r²SCAN predicts that Ti on the Al site at the (112)[1-10] symmetric tilt grain boundary in θ-CuAl2 (solute swapped for an Al atom 2.8 Å from the plane of the boundary, one per 0.83 nm² of boundary area) (remark: not checked against measurements) has a solute segregation energy, referenced to a substitutional site in bulk CuAl2 (negative values favour segregation) of -0.27 eV.